Calculated properties

At the LAK on r2SCAN geometries level, a Zn atom (bonded to 4 O; 3.36 Å from the defect) at an O vacancy (charge +2; the missing O was bonded to 1 Ga and 2 Zn; nearest metals Zn at 2.1 Å, Zn at 3.1 Å, Zn at 3.3 Å, Zn at 3.4 Å and In at 3.4 Å) in low-density a-InGaZnO₄ (ρ = 5.24 g/cm³) (remark: such values missed their lab check; a learned potential made the glass; includes a lasting rearrangement of the glass; the sign means little, as η is near 1) shows a ⁶⁷Zn quadrupole coupling constant (C_Q) of 25.5 MHz.